First-principles data

We ran HSE06 (relaxed in HSE06) + transition-state theory with r2SCAN prefactors on a-Ga-Zn-O (Ga:Zn = 1:2) containing an H_i defect (simulation cell of 156 atoms, sample ID 6) (remark: a learned potential made the glass; the activation energy is too high, to judge by measurements; a lower path may be missing) and found that its log₁₀ D_eff (cm² s⁻¹) at 100 °C, accounting for trapping in charge state -1, with the Fermi level at the conduction-band minimum is -17.2, its log₁₀ D_eff (cm² s⁻¹) at 200 °C, accounting for trapping in charge state -1, with the Fermi level at the conduction-band minimum is -13.6, its log₁₀ D_eff (cm² s⁻¹) at 300 °C, accounting for trapping in charge state -1, with the Fermi level at the conduction-band minimum is -11.3 and its log₁₀ D_eff (cm² s⁻¹) at 400 °C, accounting for trapping in charge state -1, with the Fermi level at the conduction-band minimum is -9.7.